First-principles data

Q: What does HSE06, on the structure from r²SCAN+U, of the electrons alone, at long wavelengths give for hübnerite (manganese tungsten oxide)?
A: The RI is 2.171 and the birefringence δ is 0.144.
Experimentally, it has a refractive index of 2.22 (huebnerite, at 589 nm) and a size of the birefringence of 0.13 (hübnerite, single crystal, at 589 nm).

Task: estimate the r²SCAN result for monoclinic OsPbBa2O6 [C2/m].
Answer: compression modulus 106 GPa

Task: estimate the r²SCAN+rVV10 result for monoclinic P4O3S6 [P2_1/m].
Answer: rigidity modulus 8 GPa and modulus of elasticity 20 GPa

Q: What does r²SCAN+rVV10 give for hexagonal SnAlTi6 [P-6m2]?
A: The E_f is -0.3 eV/atom.

Q: What does the study of adsorption in BEEF-vdW (on RPBE's structures) give for cubic PdAsSe(100) [P2_13] (slab: large)?
A: The BEEF-vdW ensemble standard deviation of the OOH adsorption energy is 0.27 eV.

Q: What does PBEsol give for tau-boride Al3Co20B6?
A: The E_f is -0.3 eV/atom.

Q: What does r²SCAN give for monoclinic NiLa2 [C2/m]?
A: The E_f is -0.2 eV/atom.

Q: What does r²SCAN give for hexagonal Np3Na5O12 [P-62m]?
A: The atomic volume is 14 Å3/atom.